Calculated properties

With rev-vdW-DF2, we obtain for a (100) slab of YRh₂Zn₂ in No. 127 (slab thickness = 10.8 Å) a work function of 4.6 eV.
With N12, we obtain for As incorporated on the N sublattice (site 1 of 5) in Ga₇AlN₅P₃ in No. 6 (1 of 10 replaced) (remark: doubtful: it includes the strain energy of another functional's geometry) a substitution energy of 0.7 eV.